With r²SCAN, we obtain for a Zn atom (bonded to 4 O; 3.63 Å from the defect) at interstitial H (charge +1; as a hydroxyl; nearest metals Ga at 2.4 Å, In at 2.7 Å, Ga at 2.8 Å, Zn at 2.9 Å and In at 3.5 Å) in low-density a-InGaZnO<sub>4</sub> (ρ = 5.53 g/cm³) (remark: such values missed their lab check; a learned potential made the glass) a QCC C_Q for Zn-67 of -20.6 MHz and an EFG asymmetry parameter η of 0.43.